The (010) surface of Al2B2N3As (space group Cm) (5.3 Å film) was studied in r²SCAN, where its CBM depth below vacuum equals 3.7 eV. The (010) face of MgSiPAs (space group Cc, monoclinic) (film thickness 16.5 Å) was studied in GGA-PBEsol, where its CBM depth below vacuum equals 4.3 eV. Within HSE06, the (11-20) face of Sc2CSe (space group R3m, rhombohedral) (film thickness 5.6 Å) is found to have a CBM depth below vacuum of 2.5 eV. Within r2SCAN+D4, the (001) face of Ag2SO3 (space group P2_1/c, monoclinic) (film thickness 14.1 Å) is found to have a CBM depth below vacuum of 3.5 eV. Within optB88-vdW, the (010) face of HgCsFCl2 (space group P2_1/m, monoclinic) (film thickness 11.2 Å) is found to have a CBM depth below vacuum of 3.7 eV. The (11-20) face of ordered Mg0.5Zn0.5S (space group P3m1, trigonal) (film thickness 9.7 Å) was studied in HSE12, where its CBM depth below vacuum equals 2.8 eV. Within MS1, the (010) face of AgSbS2 (space group P2/c, monoclinic) (film thickness 11.4 Å) is found to have a CBM depth below vacuum of 3.6 eV. Within GGA-PBEsol, a (110) surface slab of Ta2S3 (around 11 angstroms thick, outermost tantalum swapped out for vanadium) is found to have a CBM depth below vacuum of 3.5 eV. Within rev-vdW-DF2, the (100) face of TeSe5 (space group C2, monoclinic) (film thickness 10.5 Å) is found to have a CBM depth below vacuum of 5.1 eV. Within r2SCAN+rVV10, the (001) surface of CoTeO3 (space group Pnma) (7.9 Å film) (remark: not the ground state) is found to have a CBM depth below vacuum of 4.0 eV. Within MS0, the (100) face of HgCd2Mg2Te5 (space group Imm2, orthorhombic) (film thickness 6.9 Å) is found to have a CBM depth below vacuum of 3.5 eV. Within r²SCAN, the (010) face of β-SrHN (film thickness 7.8 Å) is found to have a CBM depth below vacuum of 1.5 eV.